DFT results

Q: What does optB88-vdW//r2SCAN+rVV10 give for the reaction O-H* + HfCl4 → O-HfCl3* + HCl at a full inhibitor layer of imidazole (bound by imidazole + OH* → C3H3N2* + H2O; 3.3 per nm²) on non-crystalline HfO2 with 6.7 surface OH groups per square nanometer (1.19 nm² cell) (remark: not checked against measurements; an unconfirmed saddle; one patch of a glass that a learned potential made)?
A: The transition-state energy relative to the separated reactants is -0.92 eV, the energy barrier with respect to the adsorbed state is 1.29 eV and the transition-state destabilization by the inhibitor (positive if raised), inhibited minus uninhibited surface at their respective best sites is 0.57 eV.